First-principles data

neutral K atom interacting with a neutral Ag atom in vacuum, lowest electronic state found, interaction energy divided by the bare nuclear Coulomb repulsion
functional: scalar-relativistic r2SCAN
remark: not checked against measurements
ratio of the interatomic potential to the unscreened nuclear Coulomb repulsion at 1.2 Å: 0.00504
ratio of the interatomic potential to the unscreened nuclear Coulomb repulsion at 1.3 Å: 0.00362
ratio of the interatomic potential to the unscreened nuclear Coulomb repulsion at 1.4 Å: 0.00258
ratio of the interatomic potential to the unscreened nuclear Coulomb repulsion at 1.5 Å: 0.00182
ratio of the interatomic potential to the unscreened nuclear Coulomb repulsion at 1.6 Å: 0.00126
ratio of the interatomic potential to the unscreened nuclear Coulomb repulsion at 1.8 Å: 0.000572

neutral Sc atom interacting with a neutral I atom in vacuum, lowest electronic state found, interaction energy divided by the bare nuclear Coulomb repulsion
functional: scalar-relativistic r2SCAN
remark: not checked against measurements
ratio of the interatomic potential to the unscreened nuclear Coulomb repulsion at 0.25 Å: 0.176
ratio of the interatomic potential to the unscreened nuclear Coulomb repulsion at 0.3 Å: 0.137
ratio of the interatomic potential to the unscreened nuclear Coulomb repulsion at 0.35 Å: 0.108
ratio of the interatomic potential to the unscreened nuclear Coulomb repulsion at 0.4 Å: 0.0866
ratio of the interatomic potential to the unscreened nuclear Coulomb repulsion at 0.45 Å: 0.0709
ratio of the interatomic potential to the unscreened nuclear Coulomb repulsion at 0.5 Å: 0.0588

neutral Al atom interacting with a neutral Kr atom in vacuum, lowest electronic state found, interaction energy divided by the bare nuclear Coulomb repulsion
functional: scalar-relativistic r2SCAN
remark: not checked against measurements
ratio of the interatomic potential to the unscreened nuclear Coulomb repulsion at 0.5 Å: 0.0726
ratio of the interatomic potential to the unscreened nuclear Coulomb repulsion at 0.6 Å: 0.0501
ratio of the interatomic potential to the unscreened nuclear Coulomb repulsion at 0.7 Å: 0.0346
ratio of the interatomic potential to the unscreened nuclear Coulomb repulsion at 0.8 Å: 0.0250
ratio of the interatomic potential to the unscreened nuclear Coulomb repulsion at 0.9 Å: 0.0188
ratio of the interatomic potential to the unscreened nuclear Coulomb repulsion at 1 Å: 0.0145

an isolated pair of neutral Na and Ru atoms, lowest electronic state found, the interaction energy over the bare nuclei's repulsion
functional: scalar-relativistic r2SCAN
remark: not checked against measurements
ratio of the interatomic potential to the unscreened nuclear Coulomb repulsion at 1.8 Å: 0.000660
ratio of the interatomic potential to the unscreened nuclear Coulomb repulsion at 2 Å: 0.000180
ratio of the interatomic potential to the unscreened nuclear Coulomb repulsion at 2.2 Å: -0.000120
ratio of the interatomic potential to the unscreened nuclear Coulomb repulsion at 2.4 Å: -0.000301

neutral Zr atom interacting with a neutral Mo atom in vacuum, lowest electronic state found, interaction energy divided by the bare nuclear Coulomb repulsion
functional: scalar-relativistic r2SCAN
remark: not checked against measurements; r2SCAN's free Zr atom has a configuration that isn't the lowest in CCSD(T)
ratio of the interatomic potential to the unscreened nuclear Coulomb repulsion at 1 Å: 0.00760
ratio of the interatomic potential to the unscreened nuclear Coulomb repulsion at 1.1 Å: 0.00503
ratio of the interatomic potential to the unscreened nuclear Coulomb repulsion at 1.2 Å: 0.00328
ratio of the interatomic potential to the unscreened nuclear Coulomb repulsion at 1.3 Å: 0.00208
ratio of the interatomic potential to the unscreened nuclear Coulomb repulsion at 1.4 Å: 0.00125
ratio of the interatomic potential to the unscreened nuclear Coulomb repulsion at 1.5 Å: 0.000684

neutral Ba atom interacting with a neutral Bi atom in vacuum, lowest electronic state found, interaction energy divided by the bare nuclear Coulomb repulsion
functional: scalar-relativistic r2SCAN
remark: not checked against measurements
ratio of the interatomic potential to the unscreened nuclear Coulomb repulsion at 0.9 Å: 0.00841
ratio of the interatomic potential to the unscreened nuclear Coulomb repulsion at 1 Å: 0.00602
ratio of the interatomic potential to the unscreened nuclear Coulomb repulsion at 1.1 Å: 0.00437

neutral Mg atom interacting with a neutral K atom in vacuum, lowest electronic state found, interaction energy divided by the bare nuclear Coulomb repulsion
functional: scalar-relativistic r2SCAN
remark: not checked against measurements
ratio of the interatomic potential to the unscreened nuclear Coulomb repulsion at 2.6 Å: 0.000781
ratio of the interatomic potential to the unscreened nuclear Coulomb repulsion at 2.8 Å: 0.000438
ratio of the interatomic potential to the unscreened nuclear Coulomb repulsion at 3 Å: 0.000181
ratio of the interatomic potential to the unscreened nuclear Coulomb repulsion at 3.25 Å: -3.45e-05
ratio of the interatomic potential to the unscreened nuclear Coulomb repulsion at 3.5 Å: -0.000161

neutral Ne atom interacting with a neutral Ru atom in vacuum, lowest electronic state found, interaction energy divided by the bare nuclear Coulomb repulsion
functional: scalar-relativistic r2SCAN
remark: not checked against measurements
ratio of the interatomic potential to the unscreened nuclear Coulomb repulsion at 1.8 Å: 0.000731
ratio of the interatomic potential to the unscreened nuclear Coulomb repulsion at 2 Å: 0.000367
ratio of the interatomic potential to the unscreened nuclear Coulomb repulsion at 2.2 Å: 0.000191
ratio of the interatomic potential to the unscreened nuclear Coulomb repulsion at 2.4 Å: 0.000102
ratio of the interatomic potential to the unscreened nuclear Coulomb repulsion at 2.6 Å: 5.42e-05
ratio of the interatomic potential to the unscreened nuclear Coulomb repulsion at 2.8 Å: 2.74e-05

an isolated pair of neutral Pd and Xe atoms, lowest electronic state found, the interaction energy over the bare nuclei's repulsion
functional: scalar-relativistic r2SCAN
remark: not checked against measurements
ratio of the interatomic potential to the unscreened nuclear Coulomb repulsion at 0.35 Å: 0.0898
ratio of the interatomic potential to the unscreened nuclear Coulomb repulsion at 0.4 Å: 0.0713
ratio of the interatomic potential to the unscreened nuclear Coulomb repulsion at 0.45 Å: 0.0581
ratio of the interatomic potential to the unscreened nuclear Coulomb repulsion at 0.5 Å: 0.0480
ratio of the interatomic potential to the unscreened nuclear Coulomb repulsion at 0.6 Å: 0.0327
ratio of the interatomic potential to the unscreened nuclear Coulomb repulsion at 0.7 Å: 0.0221

neutral O atom interacting with a neutral Bi atom in vacuum, lowest electronic state found, interaction energy divided by the bare nuclear Coulomb repulsion
functional: scalar-relativistic r2SCAN
remark: not checked against measurements
ratio of the interatomic potential to the unscreened nuclear Coulomb repulsion at 0.2 Å: 0.218
ratio of the interatomic potential to the unscreened nuclear Coulomb repulsion at 0.25 Å: 0.170
ratio of the interatomic potential to the unscreened nuclear Coulomb repulsion at 0.3 Å: 0.132
ratio of the interatomic potential to the unscreened nuclear Coulomb repulsion at 0.35 Å: 0.104
ratio of the interatomic potential to the unscreened nuclear Coulomb repulsion at 0.4 Å: 0.0838
ratio of the interatomic potential to the unscreened nuclear Coulomb repulsion at 0.45 Å: 0.0682

neutral Sr atom interacting with a neutral Tl atom in vacuum, lowest electronic state found, interaction energy divided by the bare nuclear Coulomb repulsion
functional: scalar-relativistic r2SCAN
remark: not checked against measurements; lacks spin-orbit coupling, which matters here
ratio of the interatomic potential to the unscreened nuclear Coulomb repulsion at 1.8 Å: 0.000555
ratio of the interatomic potential to the unscreened nuclear Coulomb repulsion at 2 Å: 0.000302
ratio of the interatomic potential to the unscreened nuclear Coulomb repulsion at 2.2 Å: 0.000150
ratio of the interatomic potential to the unscreened nuclear Coulomb repulsion at 2.4 Å: 5.96e-05
ratio of the interatomic potential to the unscreened nuclear Coulomb repulsion at 2.6 Å: 8.11e-06
ratio of the interatomic potential to the unscreened nuclear Coulomb repulsion at 2.8 Å: -1.75e-05

an isolated pair of neutral Cs and Hf atoms, lowest electronic state found, the interaction energy over the bare nuclei's repulsion
functional: scalar-relativistic r2SCAN
remark: not checked against measurements; lacks spin-orbit coupling, which matters here
ratio of the interatomic potential to the unscreened nuclear Coulomb repulsion at 1.2 Å: 0.00290
ratio of the interatomic potential to the unscreened nuclear Coulomb repulsion at 1.3 Å: 0.00215
ratio of the interatomic potential to the unscreened nuclear Coulomb repulsion at 1.4 Å: 0.00159
ratio of the interatomic potential to the unscreened nuclear Coulomb repulsion at 1.5 Å: 0.00118
ratio of the interatomic potential to the unscreened nuclear Coulomb repulsion at 1.6 Å: 0.000873
ratio of the interatomic potential to the unscreened nuclear Coulomb repulsion at 1.8 Å: 0.000465